Simulation summary

formula & symmetry & method & remark & energy of mixing from Ti5C3Si2 and Ti5B3Si2 in the R-3m structure [meV/atom] \\
\hline
Ti10BC5Si4 & P2/m & rMS-RPBEl & doubtful: it includes the strain energy of another functional's geometry & -5.283 \\
Ti10B3C3Si4 & P2/m & hybrid DFT (HSE06) & doubtful: it includes the strain energy of another functional's geometry & -17.84 \\